Calculated properties

(11-23)-oriented NbW3 surface [#166] by r²SCAN → surface energy 3.6 J/m^2
(10-14)-oriented At3FrPb surface [#167] by r2SCAN+rVV10 → surface energy 0.2 J/m^2
(501)-oriented Al3MgP5Si surface [#21] by r2SCAN+rVV10 → surface energy 1.1 J/m^2
(211)-oriented O12Sb5Y3 surface [#217] by r²SCAN (remark: may be polar) → surface energy 0.9 J/m^2